Ba₃AgSb₂O₉ in P3̄m1 by r2SCAN -> largest spin moment within a sphere 0.45 μB